Calculated properties

r2SCAN+SOC run on Nb2MoGa2 (P4/mbm), (100) surface, 10.1 Å film finished: density of states within about 0.2 eV of the Fermi energy = 0.661 states/eV per atom